* Mg3PdO2(BO3)2 [C2/m, No. 12]: DFT-HSE06 calculated minimum direct energy gap 3.07 eV, calculated band gap including spin-orbit coupling 2.93 eV
* Ti2IrPd [P4/mmm, No. 123]: DFT-r2SCAN real part of the dielectric function at 633 nm -1.1, imaginary dielectric function ε_2(633 nm) 21
* LaSc2Zn [P4/mmm]: DFT-r2SCAN average QTAIM charge of La -0.21 e, average QTAIM charge of Sc 0.99 e, average QTAIM charge of Zn -1.77 e
* Sn2SeS3 [R-3m, No. 166]: r²SCAN+rVV10 B/G 1.60, speed of longitudinal sound waves 3.62 km s⁻¹, transverse wave speed c_T 2.11 km s⁻¹, v_m 2.34 km s⁻¹, Debye temperature 241 K, κ_L,min 0.52 W/(m·K)